pristine Ru(0001), reaction HfCl4 → HfCl3* + Cl* at a full inhibitor layer of benzenethiol (bound by PhSH → C6H5S* + ½ H2; 1.9 per nm²), less one molecule per cell,, at a gas pressure of 10 Pa, in a 1.57 nm² simulation cell; transition-state theory on optB88-vdW//r2SCAN+rVV10 (remark: not checked against measurements; with estimated vibrations); Arrhenius activation energy of the surface reaction starting from the adsorbed state at 250 °C 0.38 eV; base-10 logarithm of the unimolecular rate constant from the adsorbed state in s⁻¹ at 250 °C 9.5; log10(k_−1/s⁻¹) for the reverse step at 250 °C 11.4; log₁₀ of the forward reaction rate per surface site (s⁻¹) at 250 °C, back reaction ignored 4.1
pristine Cu(100), reaction HfCp(NMe2)3 → Hf(C5H5)(NMe2)2* + NMe2* (HfCp(NMe2)3 = (cyclopentadienyl)tris(dimethylamido)hafnium), at a gas pressure of 10 Pa, in a 1.01 nm² simulation cell; transition-state theory on optB88-vdW//r2SCAN+rVV10 (remark: r2SCAN+rVV10 missed its lab check on sticking probabilities; crowded by its periodic images; the adsorbed molecule has a nearly broken bond); Arrhenius activation energy of the surface reaction starting from the adsorbed state at 250 °C 0.75 eV; base-10 logarithm of the unimolecular rate constant from the adsorbed state in s⁻¹ at 250 °C 2.5; log₁₀ of the forward reaction rate per surface site (s⁻¹) at 250 °C, back reaction ignored 0.0
pristine W(110), reaction Al(iBu)3 → C12H26Al* + H* (by C-H scission; Al(iBu)3 = triisobutylaluminium) at a full inhibitor layer of butanethiol (bound by BuSH → C4H9S* + ½ H2; 6.1 per nm²), at a gas pressure of 10 Pa, in a 1.48 nm² simulation cell; transition-state theory on r2SCAN+rVV10 (remark: not checked against measurements; from a constrained structure, not a true saddle; with estimated vibrations); Arrhenius activation energy of the surface reaction starting from the adsorbed state at 250 °C 4.60 eV; log10 of the prefactor of the reaction from the adsorbed state in s⁻¹ at 250 °C 11.8; base-10 logarithm of the unimolecular rate constant from the adsorbed state in s⁻¹ at 250 °C -32.5; log10 of the reaction probability per impingement at T = 250 °C -47.9
TiN(100) (clean surface), reaction Ru(EtCp)2 → C14H17Ru* + H* (by C-H scission, on the surface's metal atoms; Ru(EtCp)2 = bis(ethylcyclopentadienyl)ruthenium) at a full inhibitor layer of diethyl disulfide (bound by Et2S2 → 2 C2H5S*; 2.8 per nm²), less one molecule per cell,, 1.78 nm² supercell; rev-vdW-DF2//r2SCAN+rVV10 (remark: not checked against measurements; other bonds change too); ΔE_r for forming the adsorbed products from the non-interacting reactants 1.41 eV
fluorine-functionalized amorphous HfO₂ at a coverage of 6.7 F/nm², reaction Ru(tmm)(CO)3 → Ru(tmm)(CO)2* + CO (Ru(tmm)(CO)3 = tricarbonyl(trimethylenemethane)ruthenium), at a gas pressure of 10 Pa, in a 1.19 nm² simulation cell; transition-state theory on r2SCAN+rVV10 (remark: this method missed its lab check on sticking probabilities; one patch of a glass that a learned potential made; the slab has a lower form); log10 of the net rate per site in s⁻¹ at 150 °C, for this reaction in the absence of competing ones -9.3; log10 of the net rate per site in s⁻¹ at 250 °C, for this reaction in the absence of competing ones -7.7; log10 of the net rate per site in s⁻¹ at 350 °C, for this reaction in the absence of competing ones -6.6; log10 of the net rate per site in s⁻¹ at 450 °C, for this reaction in the absence of competing ones -5.8
O-Ru(cymene)(chd·H)*-decorated amorphous TiO₂ (4.1 OH per nm²), made by O-H* + Ru(cymene)(chd) → O-Ru(cymene)(chd·H)*, reaction Ru(cymene)(chd·H)* + H2 → RuH(cymene)(chd·H)* + H* (with that H on an atom that held the fragment, and then RuC16H24 leaves to the gas), 1.46 nm² supercell; HSE06-D3(BJ)//r2SCAN+rVV10 (remark: not checked against measurements; one patch of a glass that a learned potential made); ΔE_r for forming the adsorbed products from the non-interacting reactants -0.12 eV; reaction energy between isolated reactants and isolated products 1.66 eV; product desorption energy 1.78 eV
methylated a-SiO₂ slab modeling SiOCH, bearing 2.8 Si-CH₃ groups and 1.4 OH groups per nm², reaction O-H* + NiCp2 → O-Ni(C5H5)* + CpH (NiCp2 = bis(cyclopentadienyl)nickel) at a full inhibitor layer of (dimethylamino)trimethylsilane (bound by SiMe3(NMe2) + H* → SiC3H9* + C2H7N; 0.7 per nm²), 1.45 nm² supercell; rev-vdW-DF2//r2SCAN+rVV10 (remark: not checked against measurements; one patch of a glass that a learned potential made; the slab may have a lower form); apparent activation energy relative to the separated reactants 0.77 eV; E_TS − E_IS, with the adsorbed state as initial state (IS) 1.31 eV; transition-state destabilization by the inhibitor (positive if raised), inhibited minus uninhibited surface at their respective best sites 0.44 eV; ΔE_r for forming the adsorbed products from the non-interacting reactants 0.06 eV; reaction energy between isolated reactants and isolated products 0.92 eV
dimerized Si(100)-(2×1) slab bearing one NH₂ per dimer along one side of the row and one H per dimer along the other, reaction Si-H* + HfCl4 → Si-HfCl3* + HCl, 1.18 nm² supercell; ωB97M-V//r2SCAN+rVV10 (remark: r2SCAN+rVV10 missed its lab check on barriers); E_TS − E_IS, with the adsorbed state as initial state (IS) 2.73 eV; apparent activation energy relative to the separated reactants 0.67 eV
amorphous Si3N4 with 4.3 NH2 and 4.3 NH per nm², reaction N-H* + Hf(NMe2)4 → N-Hf(NMe2)3* + HNMe2 (Hf(NMe2)4 = tetrakis(dimethylamido)hafnium) at a full inhibitor layer of octylphosphonic acid (bound by OctPO3H2 + NH2* → PC8H18O3* + NH3; 4.3 per nm²), 1.16 nm² cell, gas at 10 Pa; transition-state theory on optB88-vdW//r2SCAN+rVV10 (remark: not checked against measurements; from a constrained structure, not a true saddle; its edge-sharing tetrahedra may be unusually reactive; one patch of a glass that a learned potential made; other bonds change too; the slab has a lower form; with estimated vibrations); base-10 logarithm of the unimolecular rate constant from the adsorbed state in s⁻¹ at 250 °C -114.5
bare cubic TaN(100), distorted, tricarbonyl(1,3-cyclohexadiene)ruthenium adsorbed, 1.54 nm² supercell; RPBE//r2SCAN+rVV10 (remark: not checked against measurements; a structure isn't fully relaxed; its electronic state is in doubt; the ideal slab's distortion is peculiar to this cell); molecular ΔE_ads (negative for binding) -0.41 eV
OH-terminated amorphous Al₂O₃ (7.2 OH nm⁻²), reaction O-H* + MoO2(acac)2 → O-MoO2(acac)* + Hacac (MoO2(acac)2 = bis(acetylacetonato)dioxomolybdenum) at a full inhibitor layer of (dimethylamino)trimethylsilane (bound by SiMe3(NMe2) + H* → SiC3H9* + C2H7N; 2.7 per nm²), at a gas pressure of 10 Pa, in a 1.11 nm² simulation cell; transition-state theory on rev-vdW-DF2//r2SCAN+rVV10 (remark: not checked against measurements; from a constrained structure, not a true saddle; one patch of a glass that a learned potential made; the slab has a lower form; the true top may be higher; with estimated vibrations); log10 of the net rate per site in s⁻¹ at 150 °C, for this reaction in the absence of competing ones -12.7; log10 of the net rate per site in s⁻¹ at 250 °C, for this reaction in the absence of competing ones -11.1; log10 of the net rate per site in s⁻¹ at 350 °C, for this reaction in the absence of competing ones -10.1
pristine Ir(111), tetrakis(dimethylamido)hafnium adsorbed, 1.02 nm² supercell; r2SCAN+rVV10; shortest adsorbate–surface Hf–Ir distance (Hf of the adsorbate, Ir of the surface) 2.85 Å; shortest adsorbate–surface N–Ir distance (N of the adsorbate, Ir of the surface) 2.12 Å; largest Hf-N bond stretch on adsorption 15 %; adsorbate net charge from Bader analysis 0.42 e
amorphous MoO₃ surface bearing 4.1 OH groups per square nanometer, a model of the native oxide on Mo metal, HfCl4 adsorbed on a full inhibitor layer of pyridine (bound by pyridine → C5H4N* + H*; 2.0 per nm²), less one molecule per cell,, 1.46 nm² supercell; optB88-vdW//r2SCAN+rVV10 (remark: not checked against measurements; a better pose may have been missed; one patch of a glass that a learned potential made); molecular ΔE_ads (negative for binding) -1.76 eV
amorphous Si₃N₄ with NH₂ and NH site densities of 4.3 and 4.3 nm⁻², respectively, vs. amorphous SiO₂ with an OH site density of 4.1 nm⁻², initial uptake of bis(2,4-dimethylpentadienyl)ruthenium with no inhibitor, precursor supplied at 10 Pa; transition-state theory on r2SCAN+rVV10 (no better than guessing on published processes) (remark: this method missed its lab check on sticking probabilities; first steps on ideal surfaces, not a film's selectivity; one patch of a glass that a learned potential made; the slab has a lower form; this approach missed its lab check on selectivity; uptake on Si3N4 may be too high; uptake on SiO2 is rough); base-10 logarithm of the uptake rate on Si₃N₄ normalized to that on SiO₂ at 150 °C 0.0; base-10 logarithm of the uptake rate on Si₃N₄ normalized to that on SiO₂ at 250 °C -1.1; base-10 logarithm of the uptake rate on Si₃N₄ normalized to that on SiO₂ at 350 °C -1.2
pristine Co(0001), reaction C6H9* + H2O → hexyne + OH* at a full inhibitor layer of 3-hexyne (bound by hexyne → C6H9* + ½ H2; 3.4 per nm²), 1.47 nm² supercell; RPBE//r2SCAN+rVV10 (remark: r2SCAN+rVV10 missed its lab check on layers' densities and losses); ΔE_r for forming the adsorbed products from the non-interacting reactants 0.43 eV; reaction energy between isolated reactants and isolated products -0.92 eV; product desorption energy -1.35 eV
hydroxylated hexagonal La2O3(0001), with 10.0 OH per nm², reaction O-H* + Ru(dmbd)(CO)3 → O-Ru(CO)3(dmbd·H)* (Ru(dmbd)(CO)3 = tricarbonyl(2,3-dimethylbutadiene)ruthenium), 1.20 nm² cell, gas at 10 Pa; transition-state theory on r2SCAN+rVV10 (remark: this method missed its lab check on sticking probabilities; a lower path may exist; other bonds change too; the product can fall back, so it assumes a further step that takes 1 s; the slab has a lower form; the surface has many forms, and lower ones may exist; with estimated vibrations); log10 of the net rate per site in s⁻¹ at 150 °C, for this reaction in the absence of competing ones -21.6; log10 of the net rate per site in s⁻¹ at 250 °C, for this reaction in the absence of competing ones -20.6; log10 of the net rate per site in s⁻¹ at 350 °C, for this reaction in the absence of competing ones -20.0; log10 of the net rate per site in s⁻¹ at 450 °C, for this reaction in the absence of competing ones -19.5
pristine Pt(111), reaction C6H15O3Si* + H2 → Si(nPr)(OMe)3 + H* at a full inhibitor layer of trimethoxy(propyl)silane (bound by Si(nPr)(OMe)3 → SiC6H15O3* + ½ H2; 1.8 per nm²), at a gas pressure of 10 Pa, in a 1.67 nm² simulation cell; transition-state theory on rev-vdW-DF2//r2SCAN+rVV10 (remark: r2SCAN+rVV10 missed its lab check on layers' densities and losses); −k_B d ln k_des/d(1/T) of the gaseous product at 250 °C 0.99 eV; log10 of the first-order rate constant for desorption of the gaseous product in s⁻¹ at 250 °C 9.0
pristine Mo(110), reaction Al(iBu)3 → Al(iBu)2* + iBu* (Al(iBu)3 = triisobutylaluminium) at a full inhibitor layer of butanethiol (bound by BuSH → C4H9S* + ½ H2; 5.9 per nm²), less one molecule per cell,, at a gas pressure of 10 Pa, in a 1.54 nm² simulation cell; transition-state theory on optB88-vdW//r2SCAN+rVV10 (remark: not checked against measurements; a surface atom is drawn up, over an unknown barrier; from a constrained structure, not a true saddle; with estimated vibrations); base-10 logarithm of the unimolecular rate constant from the adsorbed state in s⁻¹ at 250 °C -44.5
disordered RuO₂ layer on Ru(0001), with 3.8 OH per nm² (a model of ruthenium's native oxide), reaction O-H* + Hf(NMe2)4 → O-Hf(NMe2)3* + HNMe2 (Hf(NMe2)4 = tetrakis(dimethylamido)hafnium) at a full inhibitor layer of acetylacetone (enol) (bound by Hacac + OH* → C5H7O2* + H2O; 2.5 per nm²), at a gas pressure of 10 Pa, in a 1.57 nm² simulation cell; transition-state theory on optB88-vdW//r2SCAN+rVV10 (remark: not checked against measurements; an upper limit; assumes that the by-product leaves freely; its electronic state is in doubt; one patch of a glass that a learned potential made; the final products' energy is unknown; with estimated vibrations); log10 of the net rate per site in s⁻¹ at 150 °C, for this reaction in the absence of competing ones 4.1; log10 of the net rate per site in s⁻¹ at 250 °C, for this reaction in the absence of competing ones 4.1; log10 of the net rate per site in s⁻¹ at 350 °C, for this reaction in the absence of competing ones 3.8